First-principles data

formula, symmetry, case, theory, result
half-Heusler MnNiSb, -, "(001)-plane biaxial strain: +2.25%, cell clamped out of plane", PET-OMat-S (machine-learned potential), energy difference ΔE with respect to the unstrained lattice 11.34 meV atom⁻¹; avg. in-plane stress (+ = tension) 4.657 GPa
Al3As2In3Sb4, #156, using the Ga3Al3As2Sb4 cell parameters, PBEsol, G_VRH 22.55 GPa; VRH Young's modulus 61.77 GPa; c11 111.3 GPa; c12 68.56 GPa; c13 53.63 GPa; c33 137.5 GPa